Computed values

HfZrV10 in C2/m; r2SCAN+SOC; electronic DOS in a window of about ±0.4 eV centered on the Fermi energy 1.561 states/eV per atom
Hf5TiS6 in P-62m; DFT-PBEsol; electronic DOS in a window of about ±0.4 eV centered on the Fermi energy 0.158 states/eV per atom
Ti6Mo2CuNi3 in I4mm; DFT (LDA); electronic DOS in a window of about ±0.4 eV centered on the Fermi energy 1.110 states/eV per atom
MoGaSb in I4mm; vdW-DF; electronic DOS in a window of about ±0.4 eV centered on the Fermi energy 0.337 states/eV per atom
La3YSc4Sb4 in I4mm; DFT (LDA); electronic DOS in a window of about ±0.4 eV centered on the Fermi energy 1.162 states/eV per atom
FeRh2In in R-3m, -1% biaxial strain in the (0001) plane; PBEsol+SOC (remark: not the ground state); electronic DOS in a window of about ±0.4 eV centered on the Fermi energy 0.948 states/eV per atom; maximum local spin moment 3.235 μ_B; magnitude of the largest atomic orbital magnetic moment 0.083 μ_B
Sc6Ir3CuAg2 in Immm; DFT-PBEsol; electronic DOS in a window of about ±0.4 eV centered on the Fermi energy 0.612 states/eV per atom; polycrystalline shear modulus in the Voigt-Reuss-Hill approximation 42.30 GPa; Young's modulus (Voigt–Reuss–Hill average) 114.9 GPa; highest Γ-point phonon frequency of the simulation cell 280.9 cm-1; Sc2IrCu–Sc2IrAg mixing energy (Fm-3m endmembers as reference) 0.790 meV/atom; Poisson's ratio (Voigt–Reuss–Hill average) 0.359
Ni2Li in P-3m1; r2SCAN+rVV10; electronic DOS in a window of about ±0.4 eV centered on the Fermi energy 0.929 states/eV per atom; spin polarisation near the Fermi level -69.07 %; maximum local spin moment 0.653 μ_B
MgIn2 in Cmmm; revTPSS; electronic DOS in a window of about ±0.4 eV centered on the Fermi energy 0.413 states/eV per atom
AlB2-type ZrB2 in P6/mmm; HISS+SOC; electronic DOS in a window of about ±0.4 eV centered on the Fermi energy 0.090 states/eV per atom
Zr2TaNbGe2 in Immm; DFT-HSE06; electronic DOS in a window of about ±0.4 eV centered on the Fermi energy 0.400 states/eV per atom
Y2HfP3 in I4/mmm; rSCAN; electronic DOS in a window of about ±0.4 eV centered on the Fermi energy 0.245 states/eV per atom